Simulation summary

Q: What does DFT-LDA give for an 8-layer stack of WSe2 in AbA BcB CaC AbA BcB CaC AbA BcB stacking (sites lettered from the bottom, anions in capitals) (remark: not checked against measurements)?
A: The spacing between the facing atomic planes of layers 1 and 2 (from the bottom) is 3.081 Å, the spacing between the facing atomic planes of layers 2 and 3 (from the bottom) is 3.087 Å, the spacing between the facing atomic planes of layers 3 and 4 (from the bottom) is 3.087 Å, the spacing between the facing atomic planes of layers 4 and 5 (from the bottom) is 3.088 Å, the spacing between the facing atomic planes of layers 5 and 6 (from the bottom) is 3.087 Å and the spacing between the facing atomic planes of layers 6 and 7 (from the bottom) is 3.086 Å.